Simulation summary

DFT-r2SCAN gives Ba5Sn3 (I4/mcm, no. 140) an optical dielectric constant (real part, 633 nm) of 5.0 and an ε″(633 nm) of 16.
DFT-r2SCAN predicts that Ca5AuIn4 (P4/mmm) has an optical dielectric constant (real part, 633 nm) of -8.5 and an ε″(633 nm) of 9.3.
DFT-r2SCAN predicts that MgZr5Zn4 (P4/mmm, no. 123) has an optical dielectric constant (real part, 633 nm) of 4.1 and an ε″(633 nm) of 29.
DFT-r2SCAN predicts that ScHf3Si4 (Pm, no. 6) has an optical dielectric constant (real part, 633 nm) of 2.0 and an ε″(633 nm) of 19.
DFT-r2SCAN gives Pt2GaGe (P21/m) an optical dielectric constant (real part, 633 nm) of 6.6 and an ε″(633 nm) of 21.
DFT-r2SCAN predicts that La3NiGa (C2/m, no. 12) has an optical dielectric constant (real part, 633 nm) of -1.9 and an ε″(633 nm) of 25.
DFT-r2SCAN predicts that BaPt2SnSb (P21/m) has an optical dielectric constant (real part, 633 nm) of -6.5 and an ε″(633 nm) of 12.
DFT-r2SCAN gives TiNiRhIn (I-4m2) an optical dielectric constant (real part, 633 nm) of 13 and an ε″(633 nm) of 25.
DFT-r2SCAN gives ZrIr2Pd (P4/mmm, no. 123) an optical dielectric constant (real part, 633 nm) of 8.9 and an ε″(633 nm) of 20.
DFT-r2SCAN gives SmIrSi3 (I4mm) an optical dielectric constant (real part, 633 nm) of 1.2 and an ε″(633 nm) of 25.
DFT-r2SCAN predicts that Mn3Pt (P-4m2, no. 115) has an optical dielectric constant (real part, 633 nm) of 4.7 and an ε″(633 nm) of 18.
DFT-r2SCAN predicts that ScNi2Ga (P63/mmc, no. 194) has an optical dielectric constant (real part, 633 nm) of -3.8 and an ε″(633 nm) of 13.
DFT-r2SCAN gives La4YAg (P4/mmm, no. 123) an optical dielectric constant (real part, 633 nm) of -8.6 and an ε″(633 nm) of 21.
DFT-r2SCAN gives Rh5Ir6Zn (Immm, no. 71) an optical dielectric constant (real part, 633 nm) of -31 and an ε″(633 nm) of 37.
DFT-r2SCAN predicts that LaZnGe (P63/mmc, no. 194) has an optical dielectric constant (real part, 633 nm) of 2.0 and an ε″(633 nm) of 21.
DFT-r2SCAN gives Ca5ScIn6 (Immm) an optical dielectric constant (real part, 633 nm) of -7.4 and an ε″(633 nm) of 19.
DFT-r2SCAN gives Ca2AlSi2 (Immm, no. 71) an optical dielectric constant (real part, 633 nm) of 0.67 and an ε″(633 nm) of 15.
DFT-r2SCAN predicts that La2CoGa (Cmcm) has an optical dielectric constant (real part, 633 nm) of -3.4 and an ε″(633 nm) of 19.
r2SCAN+rVV10 gives Mg2SnBi (P1, no. 1) an optical dielectric constant (real part, 633 nm) of 12 and an ε″(633 nm) of 20.
DFT-r2SCAN gives La5Pd2Pt5 (C2/m) an optical dielectric constant (real part, 633 nm) of 4.4 and an ε″(633 nm) of 15.
DFT-r2SCAN gives GaSnS2 (I4/mcm, no. 140) an optical dielectric constant (real part, 633 nm) of 3.8 and an ε″(633 nm) of 1.9.
DFT-r2SCAN predicts that TaW (Imma, no. 74) has an optical dielectric constant (real part, 633 nm) of -1.3 and an ε″(633 nm) of 21.
DFT-r2SCAN predicts that SrYIn6 (P4/mmm, no. 123) has an optical dielectric constant (real part, 633 nm) of -22 and an ε″(633 nm) of 21.
DFT-r2SCAN gives Ti4MnCo5 (P4/mmm, no. 123) an optical dielectric constant (real part, 633 nm) of 15 and an ε″(633 nm) of 21.